Computed values

the bond-breaking step CH3CH(CH3)OH* → CH3C(CH3)OH* + H* on fluorine-precovered ruthenium (0001), 11.8 F nm⁻² (in-plane cell area 1.02 nm²) was studied in rev-vdW-DF2 (remark: the barrier may be too high, as the path starts above the reactants' lowest state; the barrier may be too low, as DFT didn't follow the whole path), where its C-H bond length in the transition state (breaking bond) equals 1.53 Å, its magnitude of the imaginary vibrational wavenumber at the saddle point, slab kept rigid equals 544 cm^-1, its net QTAIM charge on the adsorbate in the transition state equals 0.50 e and its ZPE(TS) − ZPE(reactant state) equals -0.16 eV.
An O atom (bonded to 3 Ga at 1.86 to 1.96 Å) in amorphous In-Ga oxide (In:Ga = 1:2) (defect-free, quenched sample 8) was studied in LAK on r2SCAN geometries (remark: such values missed their lab check; a learned potential made the glass), where its NQCC C_Q for ¹⁷O equals 3.72 MHz.
Within G0W0@ωB97X-D3(BJ)//ωB97X-D3(BJ), gaseous InF2Br (name: bromodifluoroindium) is found to have a binding energy of occupied level 1 counted down from the HOMO, degenerate levels counted once of 11.8 eV.
The Sr-W pair (SrHf–WHf) in baddeleyite-type hafnium(IV) oxide (charge -1, spin 1/2, about C1 symmetry, nucleus: O with 3 Hf at 2.08 to 2.37 Å, 1 W at 2.23 Å and 1 O at 2.33 Å, 2.23 Å from the atom with the most spin) was studied in PBEsol on HSE06 geometries, where its ¹⁷O hyperfine coupling (Axx + Ayy + Azz)/3 equals -1.32 MHz, its axial component of the ¹⁷O hyperfine tensor, (A∥ − A_iso)/2 equals -3.05 MHz, its quadrupolar coupling constant χ of oxygen-17 equals -1.99 MHz and its atomic spin population (Voronoi partitioning) equals 0.028 electrons.
Ta-substituted rutile GeO2 (P42/mnm) ([Ta] = 7.5×10²⁰ cm⁻³, 2.08% of Ge sites) (regularly spaced neutral dopants, constrained to the pristine r2SCAN cell, no SO coupling) was studied in DFT (r2SCAN) (remark: not checked against measurements; dopant states pin the Fermi level, so the carrier count is an estimate), where its doping-induced valence band edge shift (aligned at the host cores) equals -0.017 eV, its Bloch spectral weight of the VB edge equals 99 %, its Ta character of the VBM equals 0.0 %, its energy of the minority-spin valence band edge relative to the majority-spin edge equals 0.000 eV, its ΔEC on doping (host-core aligned) equals 0.088 eV and its unfolded spectral weight of the conduction band minimum equals 97 %.
The reaction SiH3Cl(g) → SiH2Cl* + H* (dissociative adsorption; SiH2Cl goes to the Ge atom and H to the Sn atom) at the two atoms of one dimer (bare Ge and bare Sn) on otherwise H-covered Ge(001)-2×1 (2.56 nm² cell) was studied in HSE06-D3(BJ)//r2SCAN+rVV10 (remark: r2SCAN+rVV10 missed its lab check on barriers), where its energy barrier measured from the adsorbed state equals 0.91 eV, its transition-state energy relative to the separated reactants equals 0.32 eV, its Ea,rev equals 1.84 eV and its effective energy barrier (largest climb from any state to any later state on the path) equals 0.91 eV.
A Zn atom (bonded to 4 O; 3.64 Å from the defect) at an O vacancy holding one H (charge -1; as H on metal; the missing O was bonded to 1 In and 3 Zn; nearest metals Zn at 1.7 Å, Zn at 1.9 Å, In at 2.1 Å, Zn at 2.6 Å and Zn at 2.9 Å) in amorphous indium-zinc oxide (1:5 In:Zn) was studied in LAK on r2SCAN geometries (remark: such values missed their lab check; a learned potential made the glass; it may ionize in a larger cell; metals trap two of the electrons, and in HSE06 such forms are almost never as stable as charge +1), where its ⁶⁷Zn C_Q equals 28.2 MHz.
Within r2SCAN+rVV10, layered hexagonal (held flat) Al0.75Sc0.25N with Zr on 6.25% of the cation sites and compensating vacancies on 2.08% of the cation sites (clamped to the wurtzite phase's (0001) plane at 0% biaxial strain, one quasi-random Al32Sc12Zr3N48 cell) (remark: not checked against measurements) is found to have a ΔE relative to the wurtzite film of 200.6 meV per formula unit.
Pb single atom + V_Se(top) in free-standing 1T-HfSe2 monolayer (transition state for permeation through the layer) was studied in r2SCAN+rVV10 (remark: the spin state depends on the k-mesh), where its μ_Pb (Hirshfeld) equals 0.00 Bohr magnetons and its net magnetic moment (spin) equals 0.0 Bohr magnetons.
Within r2SCAN+rVV10, pseudomorphic Nb on bare cubic TaN(100) (1 monolayer) (remark: depends on the slab's thickness, as the crystal is unstable; includes a change of the substrate itself; a soft, vacancy-free slab, unlike the real crystal) is found to have a Bader atomic charge averaged over the first layer of 0.31 e and an absolute Hirshfeld spin moment per atom of the top layer of 0.23 Bohr magnetons.
Within LAK on r2SCAN geometries, AlSb (F-43m) with O on 3.12% of the Sb sites (5.4×10²⁰ cm⁻³) (periodic array of neutral dopants, at the undoped r2SCAN+rVV10 lattice, site symmetry 3m, no spin-orbit coupling) (remark: not checked against measurements) is found to have a doping-induced shift of the lowest sublevel of the split conduction band edge (majority spin) of 0.010 eV, a majority-spin spectral weight of the lowest CBM sublevel of 78 %, a doping-induced shift of the second-lowest majority-spin CBM sublevel of 0.244 eV and a SW of the second-lowest conduction-band-edge sublevel, majority spin of 9 %.
The B-C pair (BSi–CSi) in β-trisilicon tetranitride in P6_3/m (total spin moment of 1 μB in the 0 charge state and 0 μB in the -1 charge state, with a metastable structure in the -1 charge state) was studied in DFT (r2SCAN) (remark: the pair isn't bound at some charges; such values missed their lab check), where its accepting-mode phonon energy ħΩ for charge state 0, along the 0/-1 configuration coordinate equals 61 meV, its ΔE_rel at q = -1, initial geometry q = 0 equals 0.88 eV, its SHR in charge state -1, from the geometry of charge state 0 equals 12, its accepting-mode phonon energy ħΩ for charge state -1, along the 0/-1 configuration coordinate equals 68 meV and its emission FWHM at 0 K for electron capture in charge state 0 equals 0.64 eV.
Within PBEsol ΔSCF on r2SCAN+rVV10 geometries, a C atom (in C3H7AlO; bonded to H, O and 2 C) of the adsorbed product of the step O-H* + O-AlMe(OiPr)* → (O)2Al(OiPr)* + CH4 (earlier: AlMe2(OiPr) monomer binds at O-H and loses Me as CH4) on (0001)-oriented α-Al2O3 with its surface hydroxylated to 15.3 bridging OH per nm² (adsorbed at an areal density of 0.73/nm²) (remark: not checked against measurements; the product may have lower forms) is found to have a ΔEB(C 1s) relative to C bound to H, O and 2 C in the free Me2Al(OiPr) molecule of -1.68 eV.
the protonolysis reaction Ta(NH2)Br4(g) + NH3(g) → Ta(NH2)2Br3(g) + HBr(g) was studied in CCSD(T)//ωB97X-D3(BJ) (remark: the same calculation in ωB97M-V missed its lab check on activation energies; its basis overbinds saddles with such heavy atoms, so the barrier is probably too low), where its relative enthalpy ΔH of the singlet TS in step 1 of 2 at 298 K (separated reactants as zero) equals 27.3 kJ/mol.
Within PBEsol ΔSCF on r2SCAN+rVV10 geometries, a C atom (bonded to H, 2 C and Co; one of 5 alike) of intact adsorbed CoCp(CO)2 on bare, unpassivated (101) surface of the anatase polymorph of TiO2 (adsorbed at an areal density of 0.86/nm²) (remark: not checked against measurements) is found to have a core-level C 1s binding-energy shift (relative to C bonded to H, 2 C and Co in gaseous CoCp(CO)2) of -0.48 eV.
Within hybrid DFT (HSE06), a Si vacancy close to the SiO2/strained Si0.75Ge0.25(110) interface (in-plane lattice constant of Si) (at a depth of 8.5 Å in the Si0.75Ge0.25 from interface 2, with 1 Ge + 3 Si as nearest neighbors) (remark: one site in one model; this method missed its lab check) is found to have an isotropic hyperfine coupling constant A_iso of the 29Si nucleus with the most spin density, charge state -1 of -414.5 MHz.
Within HSE06 on r2SCAN+rVV10 geometries, O-doped 2H-WSe2 (P63/mmc, 6.25% of Se sites substituted, 2.0×10²¹ cm⁻³) (layered bulk, neutral dopants in a periodic supercell, undoped r2SCAN+rVV10 lattice parameters, without SOC) (remark: not checked against measurements; other states lie between the host-like edges) is found to have a calculated eigenvalue gap between occupied and empty bands of the doped system on the k-mesh used of 1.211 eV.
Within r2SCAN on HSE06 geometries, Co replacing Zr (CoZr) in monoclinic zirconium(IV) oxide (charge +1, spin 2, about C1 symmetry, nucleus: Co with 6 O at 1.73 to 2.19 Å, part of the defect and with the most spin) (remark: a lower, rearranged state exists; the ground state is unsure) is found to have an atomic spin population (Voronoi partitioning) of 2.383 electrons.
Re replacing Al (ReAl) in ordered Ga0.125Al0.875N in Cm (ordered-alloy cell, site 4b, N coordination number 4, mean interatomic distance to these N atoms 1.89 Å) was studied in DD-RSH-CAM (remark: spin-orbit coupling matters here, and is left out; less sure for a partly filled d or f shell), where its E(+1/0) - E_VBM equals 3.73 eV, its E_CBM - E(+1/0) equals 2.26 eV, its E(0/-1) - E_VBM equals 4.60 eV and its E_CBM - E(0/-1) equals 1.38 eV.
The Be-P pair (BeIn–PIn) in InP (indium monophosphide) (most stable geometry for each charge state) was studied in DFT (r2SCAN), where its relaxation volume for q = -1, EF at the VBM equals -33.1 Å3, its relaxation volume (charge state -1, electron reservoir at the CBM) equals -46.7 Å3, its (dE_f/dε_∥)_min over orientations, (001) biaxial strain, tension positive, q = -1, EF = E_VBM equals 92 meV/%, its upper bound over defect orientations of the formation energy change per unit tensile biaxial strain in the (001) plane, charge -1, Fermi level at VBM equals 146 meV/%, its rate of change of the formation energy with uniaxial-stress tensile strain along [110], q = -1, Fermi energy at the valence band edge, lowest value over orientations equals -22 meV/% and its formation energy change per unit tensile strain under [110] uniaxial stress, highest value over orientations, q = -1, EF at the valence band maximum equals 116 meV/%.
Within r2SCAN+rVV10//rev-vdW-DF2, *N(CH3)3 → *CH3N(CH2)CH3 + *H on the Al/Ru-terminated RuAl(110) facet (remark: not checked against measurements; the slab's lower magnetic state isn't used) is found to have a ΔE of reaction with adsorbates at infinite separation of -0.40 eV.
Within DD-r2SCAN, P on Si's site next to a vacancy of Si in alpha-quartz SiO2 in P3221 (net spin 1 μB at charge 0 and 0 μB at charge -1, in a metastable form at charge -1) is found to have a mass-weighted displacement ΔQ between charge states 0 and -1 of 6.72 amu^½ Å and a max. atomic displacement, 0/-1 of 0.95 Å.
Within r2SCAN+rVV10 on r2SCAN geometries, Co_i in amorphous TiSi2O6 (q = 0, average of the lowest-energy sites of the cells) (remark: not checked against measurements; a learned potential made the glass; charge or spin leaves the guest in some cells) is found to have an E_sol (ref. bulk Co) of 1.83 eV and a formation energy with μ_Co set to the energy of an isolated Co atom of -3.06 eV.
Within r2SCAN+rVV10, the band of the C-C stretch of CH3 bonded to C (mixed with the symmetric N-C stretch of CH bonded to two C and N; the 3rd highest in wavenumber of 3 such; one mode per cell) at the reacting site after the step SiH3(NiPr2) → SiH3* + NiPr2* on clean Mo(110) surface (in-plane cell area of 1.1 nm²) (remark: not checked against measurements; the product may have lower forms) is found to have an absolute IR intensity A per cell (E-field perpendicular to the surface) of 3.1 km/mol.
In diffusing by the vacancy mechanism in OsAl in Pm-3m (substitutional on the Os site, paired with V_Os) was studied in PBEsol on r2SCAN geometries (remark: not checked against measurements; an upper bound; activation energies built on it missed their lab check), where its Em (3D) equals 3.14 eV and its E_saddle,max (solute hops) − E_min (solute–vacancy pair) equals 2.16 eV.
Within PBE0-D3(BJ) on r2SCAN+rVV10 geometries, one Kr atom in LaAlO3 with an amorphous structure (at the minimum-energy site of one simulation cell, centre 2.32 Å from the closest atom of the guest-free glass, closest contact Kr···O = 2.80 Å) (remark: not checked against measurements; a learned potential made the glass; the energy may include a settling of the glass) is found to have an energy of solution from the gas phase (negative if energetically favourable) of 0.78 eV.
an isolated Sb adatom at the A step of stepped Ni(111) (square microfacet) was studied in transition-state theory on r2SCAN+rVV10 with RPBE's prefactor (remark: this method missed its lab check on barriers), where its step-down hop rate per path at 25 °C equals 340 s⁻¹, its step-down hop rate per path at 100 °C equals 29000 s⁻¹, its step-down hop rate per path at 250 °C equals 4.7e+06 s⁻¹ and its step-down hop rate per path at 400 °C equals 7.9e+07 s⁻¹.
Os diffusing by the vacancy mechanism in Mo2C (molybdenum hemicarbide) in Pbcn (on the Mo site, paired with a V_Mo, axes a < c < b) was studied in DFT (r2SCAN) (remark: not checked against measurements; activation energies built on it missed their lab check), where its barrier to migration parallel to the (010) plane equals 2.82 eV, its upper bound on the 3D migration barrier equals 2.91 eV and its E_saddle,max (solute hops) − E_min (solute–vacancy pair) equals 2.54 eV.
Within transition-state theory on r2SCAN+rVV10, the reaction Si-O + CH3OH → Si-OCH3 + H-O of one molecule with one Si-O bond in amorphous Si2N2O (at one 1.63 Å bond picked for a low transition state and for a low product, with the attacked Si bonded to 3 O and 1 N, and the leaving O to 2 Si at an angle of 120° to the bond) (remark: not checked against measurements; a learned potential made the glass; the attacked bond doesn't fully break; no tunnelling or back reaction) is found to have a log10 prefactor (s⁻¹, incl. ZPE term, 900 °C) of 13.5.
The reaction Hf(OH)2* + F* + H2O(g) → Hf(OH)3* + HF(g) at a top Hf atom (originally bonded to 6 F) on (100) HfF4 (surface area of 1.52 nm² per cell) was studied in HSE06-D3(BJ)//r2SCAN+rVV10 (remark: not checked against measurements), where its ΔE of ligand uptake equals 0.31 eV.
Within r2SCAN+rVV10, wurtzite ZnO with 25% Na and 25% In on the cation sublattice (fully relaxed, single Zn24Na12In12O48 SQS) is found to have an average Bader charge of Zn of 1.27 e, an average Bader charge of Na of 0.86 e, an average Bader charge of In of 1.85 e and an average Bader charge of O of -1.31 e.
Within rev-vdW-DF2 on r2SCAN+rVV10 geometries, the reaction Si-N + HCl → Si-Cl + H-N of one molecule with one Si-N bond in Si52N56H16 supercell representing Si-rich amorphous SiN:H with 13 at% H (at one 1.78 Å bond selected for its low-energy transition state, attacked Si coordinated to 3 N and 1 Si, leaving N to 3 Si at 103° and 113° to that bond) (remark: not checked against measurements; the glass is a bond-switching model) is found to have a relative energy ΔE of the reactant complex (free gas + empty glass = 0) of -0.38 eV.